Compound; Case; Functional; Remark; Result
Ge vacancy near the GeO2/Ge(001) interface; 0.1 Å from interface 2 in a-GeO2, coordinated by 1 Ge and 3 O; HISS; "one site in one model; one charge is only metastable; the defect moves or rebonds away from this site; includes a wider rearrangement of the stack; the same calculation in HSE06 missed its lab check"; "thermodynamic transition level ε(0/-1) relative to the Ge valence band maximum 2.37 eV; thermodynamic transition level ε(0/-2) relative to the Ge valence band maximum 1.52 eV"
interstitial hydrogen near the SiO2/Ge(001) heterointerface; bonded to 2 Ge (charge +1) or 1 Ge (charge -1), 7.2 Å into Ge from interface 2; TASK; "one site in one model; the same calculation in HSE06 missed its lab check"; thermodynamic transition level ε(+1/-1) relative to the Ge valence band maximum 0.35 eV
O-vacancy–2H complex near the interface of a HfO2 overlayer on Ge(001); depth 0.4 Å into a-HfO2 above interface 1, the upper Ge(001) face; HISS; "one site in one model; one charge is only metastable; the passivant doesn't stay bonded at the defect; includes a wider rearrangement of the stack; an unsure charge correction; the same calculation in HSE06 missed its lab check"; "thermodynamic transition level ε(+4/+3) relative to the Ge valence band maximum -0.09 eV; thermodynamic transition level ε(+4/+2) relative to the Ge valence band maximum -0.19 eV"
interstitial hydrogen near the Al2O3/Ge(001) heterointerface; 3.9 Å deep in the Ge from interface 1, upper Ge(001) surface facing Al2O3, bonds to 2 Ge at charge +1 vs. 1 Ge at charge -1; r2SCAN; "one site in one model; a metastable level in HSE06; the same calculation in HSE06 missed its lab check"; "thermodynamic transition level ε(+1/0) relative to the Ge valence band maximum 0.16 eV; thermodynamic transition level ε(0/-1) relative to the Ge valence band maximum 0.12 eV"